ScBN2 in No. 166 | HSEsol+SOC | computed E_gap 1.1 eV
MoAg in R-3m | DFT-r2SCAN | computed E_gap 0.0 eV
FeNi2Ge in P4/mmm, -1% biaxial strain in the (001) plane | DFT-PBEsol (remark: not the ground state) | computed E_gap 0.0 eV
LiLu4ScS8 in F-43m | DFT-PBEsol | computed E_gap 1.9 eV